DFT results

Fe7Pd9 in I4/mmm / PBEsol+DMFT (remark: not the ground state) / largest lasting moment of a d shell in the paramagnet 2.949 μB / largest instantaneous moment of a d shell 3.054 μB